Computed values

r2SCAN meta-GGA gives Ca2PtZn2 (C2/c, #15) an unscreened Drude plasma frequency ħω_p of 3.27 eV, a lowest bare plasma energy over all polarisations of 2.94 eV, a position of the lowest plasmon resonance of 11.36 eV, a localised surface plasmon Q factor (−ε1/ε2) for 633 nm light of 0.97, a solar absorptivity of the opaque material of 35 % and a visible transmittance T_vis at a film thickness of 10 nm of 42 %.